Task: estimate the PBEsol result for Hg3ZnSe4 [I-42m].
Answer: bulk modulus 55 GPa